DFT results

| Formula | Space group | Theory | Remark | ΔE_mix vs. F-43m CdS and F-43m CdSe [meV/atom] |
|---|---|---|---|---|
| Cd4SeS3 | P-43m | DFT-HSE06 | - | 4.741 |
| Cd4Se3S | P-43m | DFT (LDA) | doubtful: it includes the strain energy of another functional's geometry | 4.163 |